DFT results

- GaN (P63mc) at a doping level of 2.7×10²¹ cm⁻³ (6.25% substitution of N by Sn), periodic dopants in the neutral charge state, lattice vectors of the r2SCAN-relaxed undoped host, spin-orbit effects omitted: TASK on r²SCAN geometries (remark: not checked against measurements) calculated E − E_VBM of the second-lowest minority-spin impurity band in the gap, band average 1.90 eV, calculated E_bottom of the second-lowest minority-spin in-gap impurity band measured from the VBM 1.53 eV, calculated second-lowest minority-spin in-gap impurity band, top above E_VBM 3.42 eV, electron occupancy of the next-to-lowest minority-spin impurity band in the gap 83 %, Sn-projected weight of the second-lowest minority-spin IB in the gap 35 %, projection of the second-lowest minority-spin in-gap impurity band onto the atoms adjacent to Sn 25 %
- 3C-SiC (F-43m) with Tl on 3.12% of the C sites (1.5×10²¹ cm⁻³), periodic array of neutral dopants, at the undoped r2SCAN lattice, no spin-orbit coupling: LAK on r²SCAN geometries (remark: not checked against measurements) calculated E − E_VBM of the second-lowest minority-spin impurity band in the gap, band average 2.15 eV, calculated E_bottom of the second-lowest minority-spin in-gap impurity band measured from the VBM 2.02 eV, calculated second-lowest minority-spin in-gap impurity band, top above E_VBM 2.40 eV, electron occupancy of the next-to-lowest minority-spin impurity band in the gap 50 %, Tl-projected weight of the second-lowest minority-spin IB in the gap 31 %, projection of the second-lowest minority-spin in-gap impurity band onto the atoms adjacent to Tl 26 %